DFT results

At the WC level, the (0001) surface of SrCd2P2 (space group P-3m1) (7.3 Å film) shows an electron affinity χ of 3.65 eV.
According to PBE+D3(BJ), Ag2IBr(100) (space group P4/nmm, No. 129) (4.3 Å film) has an E_vac − E_VBM of 5.69 eV.
According to PBE, PdPtSe4 (space group P21/c) (remark: doubtful: it includes the strain energy of another functional's geometry) has a heat of formation of -0.20 eV atom⁻¹.
According to PBE+D3(BJ), MoSeTe (space group Cm, No. 8) has a heat of formation of -0.47 eV atom⁻¹.
According to PBEsol, Cd4S2TeSe (space group I-42m, No. 121) has a calculated VBM–CBM gap of 0.58 eV.
According to LDA, Ta on the W site (site 3 of 3) in MoW3SSe7 (space group P3m1, No. 156) (1 in 9) (remark: doubtful: it includes the strain energy of another functional's geometry) has a substitution energy E_sub of -0.57 eV.
According to LDA, α-quartz-type beryllium difluoride(0001) (7.0 Å film) has an E_vac − E_VBM of 10.03 eV.
According to PBE+D3(BJ), Ga3N2As (space group I-4m2, No. 119) has a density of states N(E) averaged over approximately EF ± 0.2 eV of 0.096 states/eV per atom.
According to PBEsol, the (100) surface of Co2HfSi2 (space group I4/mmm) (5.5 Å film) has a density of states N(E) averaged over approximately EF ± 0.2 eV of 1.012 states/eV per atom.
At the PET-OMAD-S (machine-learned potential) level, the (010) surface of TaNbGa6 (space group C2/m) (3.8 Å film) shows a surface energy of 1.62 J m⁻².
At the PBE level, Sb substituting for Te in a sheet of HfTe2 (1 in 24) (remark: doubtful) shows a substitution energy E_sub of 1.40 eV.
At the PBEsol level, a two-dimensional structure of HfSSe shows an a of 3.654 angstrom, a unit-cell edge length b of 6.325 angstrom, a mean nearest-neighbour (NN) spacing of 2.574 angstrom, a geometric thickness (center to center of the outermost atoms) of 3.228 angstrom and an average distance from Hf to its 6 nearest neighbors of 2.596 angstrom.
According to PBEsol, zinc aluminate spinel has an a of 8.112 angstrom, a D_calc of 4.562 g/cm3, a mean nearest-neighbour (NN) spacing of 1.927 angstrom and an average distance from Zn to its 4 nearest neighbors of 1.949 angstrom. When ZnAl2O4 (Fd-3m) is measured, a = 8.086 Å (spinel, X-ray diffraction) and the density is 4.58 g/cm³ (spinel).
At the PBE+U+D3(BJ) level, Cu3InO2(0001) (space group R-3m, No. 166) (6.5 Å film) (remark: doubtful: it includes the strain energy of another functional's geometry) shows a surface energy of 0.40 J m⁻².
At the HSE06 level, CuNa2F4 (space group P21/c, No. 14) shows a magnetization M of 0.14 Bohr magnetons per atom.
At the LDA level, Ga2InAlO6 (space group Cm, No. 8) (remark: doubtful: it includes the strain energy of another functional's geometry) shows an excess enthalpy over a mechanical mixture of Cm InGaO3 and Cm AlGaO3 of 38.02 meV/atom.
According to PET-OMAD-S (machine-learned potential), the neutral Ga self-interstitial in Ga2InAs3 (space group P1, No. 1) (24-atom cell, from the pure elements) has an E_f of 1.85 eV.
At the PBEsol level, Ta4Nb4C5P3 (space group Cm) shows a heat of formation of -0.36 eV atom⁻¹.
According to PBE, Al2In(10-10) (space group P-3m1, No. 164) (8.0 Å film) has a density of states N(E) averaged over approximately EF ± 0.2 eV of 0.493 states/eV per atom.
At the PET-MAD-S 1.6+D3(BJ) (machine-learned potential) level, Cd8TeSe7 (space group P3m1, No. 156) shows a heat of formation of -0.71 eV atom⁻¹.
According to PET-OMat-S (machine-learned potential), a neutral C-on-Si antisite in 2H-carborundum (36-atom cell, C-rich) has an E_f of 2.96 eV.
At the HSE06@PBE level, a (110)-oriented surface of BN (boron nitride) (space group F-43m, No. 216) (7.7 Å film) shows an E_vac − E_VBM of 7.52 eV.
According to HSE06, a (001)-oriented surface of paratellurite (tellurium(IV) oxide) (9.3 Å film) has an electron affinity χ of 2.39 eV.
At the WC level, Ti2HfN3 (space group I4/mmm, No. 139) shows a density of states N(E) averaged over approximately EF ± 0.2 eV of 0.357 states/eV per atom.
At the PBE+D4 level, the neutral H interstitial in cuprite-type disilver oxide (24-atom cell, O-rich) (remark: doubtful: it includes the strain energy of another functional's geometry) shows an E_f of -0.17 eV.
At the PBE level, Ta3SiC4 (space group P-43m, No. 215) shows an atomic volume of 13.3 Å³ per atom.
At the PBE+D3(BJ) level, a two-dimensional structure of SnCuO2 (space group P4mm, No. 99) (4 layers) (remark: doubtful) shows a density of states N(E) averaged over approximately EF ± 0.2 eV of 0.382 states/eV per atom.
According to PBEsol, Al on the C site in minrecordite ZnCaC2O6 (1 in 8) has a calculated largest energy gap near the Fermi level of 3.772 eV and a calculated energy gap between occupied and unoccupied states of 0.000 eV.
According to LDA, SnGeO4(010) (space group Cmmm, No. 65) (9.8 Å film) has an E_vac − E_VBM of 7.49 eV.
At the HSE06 level, C on the As site in a sheet of BAs (boron monoarsenide) (1 in 16) (remark: doubtful: the run may have ended in a false, metastable or unconverged electronic or spin state) shows a calculated largest energy gap near the Fermi level of 1.104 eV, a calculated energy gap between occupied and unoccupied states of 0.000 eV, a net spin magnetization integrated over the cell of 1 μ_B and a largest on-site spin moment of 0.059 μ_B.
At the PBEsol level, Ta4ZrC5(100) (space group C2/m, No. 12) (18.3 Å film) shows an E_vac − EF of 4.47 eV. When Ta0.8Zr0.2C (alloy) is measured, the work function is 4.01 eV (polycrystal, 1800 K, effective work function for A = 120 A/cm2/K2, vacuum hot-pressed, thermionic emission).
According to PBE+D3(BJ), a two-dimensional structure of Sn2SSe3 (space group Pm, No. 6) (3 layers) (remark: doubtful) has an E_vac − E_VBM of 6.08 eV.